Simulation summary

With r²SCAN+rVV10, we obtain for the reaction thiophene → C4H4S* (with its ring open) on bare W(110) surface (surface cell area 1.13 nm²) (remark: not checked against measurements) a reaction energy from the separated reactants to the adsorbed products of -4.71 eV.
Calculations on monolayer WSe2 with an adsorbed In_6 cluster (lowest-energy geometry found, no chemical reaction with the support) with DFT (PBEsol) (remark: the same calculation in r2SCAN+rVV10 missed its lab check; a larger cell may hold a lower, longer shape) yield a ΔE for detaching one adatom to infinite separation on the surface of 1.45 eV.
With optB88-vdW//rev-vdW-DF2, we obtain for the reaction Ru(CH3)Cp(CO)2* + O* → Ru(CH2)Cp(CO)2* + OH* on Ru(0001) (remark: this method puts whole depositions too far uphill) an energy change of the surface reaction, each species adsorbed on its own of 0.17 eV.
With DFT-LDA, we obtain for Zn-Hf co-doped wurtzite GaN with 25% Zn and 25% Hf on the cation sites (stress-free, Ga24Zn12Hf12N48 SQS supercell, one configuration) (remark: not checked against measurements) a thickness-extensional coupling factor squared, k_t² of 20.1 %.
With optB88-vdW//rev-vdW-DF2, we obtain for the reaction Co(Me-amd)2(g) + 4 SiH2I2(g) → CoSi2(s) + 2 CH3NC(CH3)NCH2(g) + 2 SiI4(g) + 5 H2(g) (Me-amd: N,N'-dimethylacetamidinate) (remark: this method missed its lab check, putting depositions too far uphill) a reaction energy without zero-point or thermal corrections of 0.21 eV, a reaction Gibbs energy at 200 °C with all gaseous species at partial pressures of 1 bar of -2.04 eV, a reaction Gibbs energy at 300 °C with all gaseous species at partial pressures of 1 bar of -2.42 eV and a reaction Gibbs energy at 400 °C with all gaseous species at partial pressures of 1 bar of -2.81 eV.
Calculations on the reaction O(surface) + F2(g) → 2 F(surface) + 1/2 O2(g) on fluorinated rutile-type SnO2(110) bearing 4.7 terminal and 4.7 bridging F per nm², following O-to-F exchange of 3.1 O/nm² (2 F per O) (1.29 nm² supercell) with RPBE//r²SCAN+rVV10 (remark: not checked against measurements; a rebuilt layer, which a real surface needn't reach; sensitive to the slab's thickness) yield a ΔEr averaged over coverage from 0 to this value of -3.32 eV.
Calculations on the reaction NH3(g) + CH3* → NH2* + CH4(g) (exchange with a surface group; the molecule's H atom bonds to the surface group's C atom, and the rest of the molecule stays on the surface) at a surface In atom on otherwise H-covered InN(0001) (H on three top atoms in four, a neighbouring In bears H, 1.30 nm² cell) with RPBE//r²SCAN+rVV10 (remark: not checked against measurements) yield an adsorption energy prior to reaction, negative for binding of -0.92 eV, a reaction energy with both reactants and products at infinite separation of -0.65 eV, an E(adsorbed products) − E(separated reactants), before desorption of -0.52 eV and a desorption energy of the gaseous product of -0.13 eV.
Calculations on gaseous WF3Cl3 (name: trichlorotrifluorotungsten) with ωB97X-D3(BJ) yield a stockholder (Hirshfeld) charge on W of 0.76 e, a Hirshfeld charge per F atom of -0.16 e and a Hirshfeld charge per Cl atom of -0.09 e.
Calculations on EtSH adsorbed on amorphous SiO2 with 4.1 OH per nm² (adsorbed as the whole molecule, 0.69 per square nanometre) with RPA+rSE@PBEsol//r²SCAN+rVV10 (remark: the same calculation in CCSD(T)-corrected RPA+rSE missed its lab check; one small patch, and a learned potential made the glass; the surface is metastable, as it has a lower form) yield an Ead (negative values indicate attraction to the surface) of -0.69 eV.
With HSE06 (partly with r²SCAN force constants) + T-matrix, we obtain for bismuth at the gallium position (BiGa) in α-GaN (charge-neutral) (remark: not checked against measurements) a phonon-scattering resonance frequency f_res of 2.0 THz.
With scalar-relativistic r²SCAN, we obtain for an isolated system of one neutral iron atom and one neutral mercury atom (lowest-energy state found, with respect to the isolated atoms) (remark: not checked against measurements) an interaction energy at a separation of 2.4 Å of -0.080 eV and an interaction energy at a separation of 2.6 Å of -0.238 eV.
With ωB97M-V//ωB97X-D3(BJ), we obtain for the gas-phase dissociation HfCl(OEt) → Hf(OEt) + Cl (remark: not checked against measurements; the spin-orbit correction may lower a closed shell slightly too much) a 0 K bond dissociation energy of 5.25 eV.